Simulation summary

formula, symmetry, functional, electronic permittivity in HSE06, experiment
Ti4Ta2O13, C2/c, "HSE06, on the structure from r2SCANh", 5.47, -
RuPS, P21/c, "HSE06, on the structure from r2SCAN+rVV10", 12.69, -
LiBO2, Pbcm, "HSE06, on the structure from r2SCAN", 2.52, -
cubic PbZrO3, Pm-3m, "HSE06, on the structure from r2SCANh", 5.72, PbZrO3 (Pbam): electronic permittivity 4.8
orthorhombic Sr2ScGaO5, -, "HSE06, on the structure from r2SCAN", 3.46, -
BiInO3, Pna21, "HSE06, on the structure from r2SCANh", 5.09, -
HfGe4S6, R3c, "HSE06, on the structure from r2SCAN+rVV10", 9.88, -
SrB2O4, Pbcn, "HSE06, on the structure from r2SCAN", 2.58, -